We ran r2SCAN+rVV10 on the band of the skeletal bend at CH bonded to two C and Hf (the lower in wavenumber of 2 such; 2 modes per cell) at the reacting site before the step O-Hf(C5H5)(NMe2)2* → O-HfH(C5H5)(NMe2)* + MeN=CH2 (earlier: HfCp(NMe2)3 binds at O-H and loses NMe2 as HNMe2) on (101) surface of α-cristobalite SiO2 with 4.9 Q³ silanols/nm² (1.6 nm² cell) and found that its proportion of the band due to the named motion is 78 %.
When the band of the Ge-Si stretch of SiH2 bonded to Cl and Ge (mixed with the motion of the slab's own bonds; one mode per cell) at the reacting site after the step SiH2Cl2(g) → SiH2Cl* + Cl* (at two bonded surface atoms (bare Ge and bare Ge)) on otherwise hydrogen-terminated Si(110) surface (1.3 nm² cell) is calculated with r2SCAN+rVV10 (remark: the product may have lower forms; less sure, as it couples to atoms that were held), the proportion of the band due to the named motion is 73 %.